DFT results

compound & symmetry & system & theory & remark & interstitial F–vacancy binding energy without zero-point correction (positive = attractive) [eV] & F–vacancy binding energy (relative to interstitial F, positive for attraction, with r2SCAN ZPE correction) [eV] \\
\hline
Ti$_{2}$CN & I4$_{1}$/amd & F at a vacancy trap on the Ti sublattice, F with 5 Ti and 1 C neighbors, host C shifted to off-lattice positions & r2SCAN+rVV10 on rescaled r2SCAN geometries & not checked against measurements; the lowest interstitial has a host atom off its site, which may take a high barrier to reach; in the undisturbed crystal it would dissolve less, bind to vacancies much more strongly and perhaps move faster & 4.02 & 4.02 \\
Al$_{3}$Ni$_{2}$ & P$\bar{3}$m1 & F at a vacancy trap on the Al sublattice, minimum-energy V_Al site, F neighbors: 2 Al, one Ni relocated to give Ni_Al + V_Ni & r2SCAN+rVV10 on rescaled r2SCAN geometries & not checked against measurements; includes the vacancy's move to another kind of site & 0.77 & 0.77 \\